Simulation summary

DFT-HSE06 run on orthorhombic Ga3ZnTi2 (Cmmm, No. 65) finished: lowest zone-center optical phonon frequency (negative if imaginary) = 130.0 cm⁻¹
r2SCAN+D3(BJ) run on tetragonal TiCdCs2O4 (I-4, No. 82) finished: lowest zone-center optical phonon frequency (negative if imaginary) = 44.57 cm⁻¹, relative permittivity εr (electronic contribution, averaged over directions) = 3.418, directionally averaged long-wavelength refractive index = 1.849, optical anisotropy Δn (ne − no) = -0.044
DFT-PBEsol run on tetragonal AlRhCo2 (P4/mmm, No. 123) finished: lowest zone-center optical phonon frequency (negative if imaginary) = 127.4 cm⁻¹
MACE-MPA-0 (machine-learned potential) run on tetragonal GaAlRh2Fe2Ti2 (P-4m2, No. 115) finished: lowest zone-center optical phonon frequency (negative if imaginary) = 140.8 cm⁻¹
DFT-PBEsol run on tetragonal GaRh5P (P4/mmm, No. 123) finished: lowest zone-center optical phonon frequency (negative if imaginary) = 97.86 cm⁻¹
r2SCAN+D3(BJ) run on triclinic C10H16N2O2 (P-1, No. 2), at 1.5 GPa finished: lowest zone-center optical phonon frequency (negative if imaginary) = 90.28 cm⁻¹
PET-OMat-S (machine-learned potential) run on hexagonal ZnZr6Sb2 (P-62m, No. 189) finished: lowest zone-center optical phonon frequency (negative if imaginary) = 92.24 cm⁻¹
DFT-PBEsol run on rhombohedral lithium bismuthate (R3c, No. 161), on the lattice of LiNbO3 finished: lowest zone-center optical phonon frequency (negative if imaginary) = 159.2 cm⁻¹